First-principles data

Formula, Space group, Case, experiment, Functional, Remark, Electron affinity [eV]
Cd2AsCl(11-20) surface, P3m1, slab thickness = 6.8 Å, -, DFT-PBE, -, 4.23
B2 CsBr(110) surface, -, slab thickness = 9.0 Å, -, DFT-PBEsol, -, 1.32
2H-SiC(10-10) surface, P6_3mc, 16.0 Å thick hydrogen-passivated film, -, SCAN, -, 2.23
Sr3CrN3(0001) surface, P6_3/m, slab thickness = 10.5 Å, -, DFT-PBE, doubtful, 2.26
BaLaGaO4(100) surface, I4mm, slab thickness = 4.0 Å, -, PBE0@PBE, -, 1.14
ScAl3O6(10-10) surface, P-3m1, slab thickness = 5.4 Å, -, DFT-PBE, -, 3.35
ZnO, -, "(110)-cut slab, roughly 10 angstroms thick", -, revPBE, -, 4.61
PbC2O4, P-1, "ultrathin sheet, 2L", -, HSE06@PBE, -, 2.32
ordered In0.5Ga0.5P0.5Sb0.5(11-20) surface, R3m, slab thickness = 4.2 Å, -, DFT-PBEsol, -, 3.74
ordered MoSe0.75S0.25Te, -, ultrathin sheet, -, PBE0@PBE, doubtful, 3.63
ordered AlP0.5Sb0.5(010) surface, Cm, slab thickness = 8.3 Å, -, HSE06@PBE, -, 3.95
3R-MoS2, -, "ultrathin sheet, 2L", MoS2 (P63/mmc): electron affinity = 4 eV, rev-vdW-DF2, doubtful, 4.33